Ag3PSe4 (Pmn21); HSE06 with spin-orbit coupling where it matters, averaged at 300 K; avg. mh* at the HSE06 level 1.09 m_e
NbNiGe2(112) slab (P4/nmm, No. 129); DFT-r2SCAN; specific surface energy 1.69 J/m2